First-principles data

* TaZrC2 in #123: DFT (LDA) (remark: doubtful: it includes the strain energy of another functional's geometry) TaC–ZrC mixing energy (Fm-3m endmembers as reference) -5.302 meV/atom
* Ta3ZrC4 in #221: DFT-PBE (remark: doubtful: it includes the strain energy of another functional's geometry) TaC–ZrC mixing energy (Fm-3m endmembers as reference) -6.227 meV/atom